Simulation summary

| Formula | Case | Method | Remark | Result |
|---|---|---|---|---|
| gaseous WCl3Br2 | name: dibromotrichlorotungsten | ωB97X-D3(BJ) | - | Hirshfeld charge on W 0.46 e; minimum Hirshfeld charge on a single Cl atom -0.16 e; most positive Hirshfeld charge on a single Cl atom -0.03 e; partial charge per Br atom (Hirshfeld) -0.05 e; Hirshfeld spin population on the W atom 0.76; minimum Hirshfeld spin population on any Cl atom -0.01 |
| amorphous In-Ga oxide (In:Ga = 3:1) | O atom (neighbours In at 2.09 Å (which has 6 O), In at 2.09 Å (6 O), In at 2.19 Å (6 O); 2.58 Å from the defect) at interstitial H (charge -1; as H on metal; nearest metals Ga at 1.5 Å, In at 2.3 Å, In at 2.5 Å, In at 3.3 Å and Ga at 3.4 Å) | HSE06 on r2SCAN geometries | such values missed their lab check; a learned potential made the glass; usually not the lowest form at this charge; includes a lasting rearrangement of the glass | ¹⁷O quadrupolar coupling constant C_Q 4.01 MHz; quadrupolar asymmetry parameter η_Q 0.15 |
| CH2CHCH(ads) → CHCHCH(ads) + H(ads) on Si-terminated PtSi(011) (axes b < a < c) | - | harmonic transition-state theory on RPBE//rev-vdW-DF2 | the barrier may be too low, as DFT didn't follow the whole path | log10 k_f(200 °C) in s⁻¹ -3.2; log10 k_f(300 °C) in s⁻¹ -0.4; log10 k_f(400 °C) in s⁻¹ 1.6; log10 k_b (s⁻¹ per site, unit coverages) at 300 °C 2.6 |
| (2,4-dimethylpentadienyl)(ethylcyclopentadienyl)ruthenium adsorbed on Si(100)-(2×1), with one Cl on each dimer atom | coverage 0.85 per nm², intact | HSE06-D3//r2SCAN+rVV10 | not checked against measurements; the gap nearly closes, so it's sensitive to the cell and method | electronic adsorption energy ΔE_ads, exothermic negative -0.68 eV |